Within LDA, Al7GaN4P4 (Cm, no. 8) is found to have a calculated gap between filled and empty levels of 0.000 eV.

A platinum-on-zinc substitution in orthorhombic N2SiZn (1-in-8 replacement) was studied in TPSS (remark: doubtful), where its calculated widest gap near the Fermi level equals 0.850 eV.